DFT results

* thermal ALD of Al3Ti on Al-terminated Al3Ti(110) from Ti(C6H6)2, then Al(CH3)2Cl, then H2, doses: 10 Pa for 2 s then 100 Pa for 10 s then 100 Pa for 10 s, with 5 s purges: a mean-field microkinetic model on RPBE//rev-vdW-DF2 (worse than guessing on published processes) (remark: this model missed its lab check; the model has no sink for the precursor's carbon, so any that stays limits growth; no growth of Al3Ti, with solid TiC favoured; that may be false, as this functional puts deposition too far uphill; not yet steady) net Al growth per cycle (100 °C) -0.022 atoms/nm², net Ti growth per cycle (100 °C) 0.00 atoms/nm², net Al growth per cycle (200 °C) -0.079 atoms/nm², net Ti growth per cycle (200 °C) -0.027 atoms/nm²